Simulation summary

UMn<sub>4</sub>P<sub>2</sub> (P4<sub>2</sub>/mnm), (100) surface, 10.4 Å film by PET-OMat-S (machine-learned potential) -> surface energy 2.29 J m⁻²
CaPdCd (Pnma), (001) surface, 8.4 Å film by HSEsol (remark: doubtful: it includes the strain energy of another functional's geometry) -> surface energy 1.00 J m⁻²
FePt<sub>4</sub>Ni<sub>3</sub> (I4/mmm), (100) surface, 9.5 Å film by PET-OMat-S (machine-learned potential) -> surface energy 2.12 J m⁻²
YAuIn (P-62m), (10-10) surface, 6.6 Å film by DFT (LDA) (remark: doubtful: it includes the strain energy of another functional's geometry) -> surface energy 1.67 J m⁻²
YbAu<sub>3</sub> (Pmmn), (100) surface, 7.4 Å film by DFT (PBEsol) -> surface energy 0.94 J m⁻²
TaSn2 (P6222), (0001) surface, 12.3 Å film by hybrid DFT (HSE06) (remark: doubtful: it includes the strain energy of another functional's geometry) -> surface energy 1.41 J m⁻²
UCuBi<sub>2</sub> (P4/nmm), (100) surface, 9.0 Å film by HISS (remark: not the ground state; doubtful: it includes the strain energy of another functional's geometry) -> surface energy 0.46 J m⁻²
Pd<sub>2</sub>AuAg<sub>2</sub>In<sub>2</sub> (C2/m), (100) surface, 9.1 Å film by DFT (r2SCAN) -> surface energy 0.98 J m⁻²
KMg<sub>2</sub>Cd<sub>2</sub>As<sub>3</sub> (R-3m), (11-20) surface, 6.6 Å film by hybrid DFT (HSE06) -> surface energy 0.52 J m⁻²
FeIr5 (Cm), (010) surface, 8.1 Å film by DFT (LDA) (remark: doubtful: it includes the strain energy of another functional's geometry) -> surface energy 3.90 J m⁻²
In<sub>2</sub>GaP<sub>2</sub>As (P-3m1), (10-10) surface, 9.9 Å film by PET-OMat-S (machine-learned potential) -> surface energy 0.10 J m⁻²
HgAs<sub>2</sub> (P-3m1), (11-20) surface, 11.1 Å film by optB88-vdW (remark: doubtful: it includes the strain energy of another functional's geometry) -> surface energy 0.53 J m⁻²
orthorhombic ruthenium diboride, (110) surface, 9.7 Å film by SevenNet-0 (machine-learned potential) -> surface energy 1.56 J m⁻²
FeIr<sub>3</sub>Zn<sub>2</sub> (Cmmm), (010) surface, 12.7 Å film by DFT (PBEsol) -> surface energy 2.41 J m⁻²
LaYAl<sub>2</sub> (P4/mmm), (110) surface, 15.5 Å film by DFT (PBEsol) -> surface energy 1.08 J m⁻²
trirutile-type nickel tantalate, (001) surface, 9.0 Å film by DFT (PBEsol) -> surface energy 2.35 J m⁻²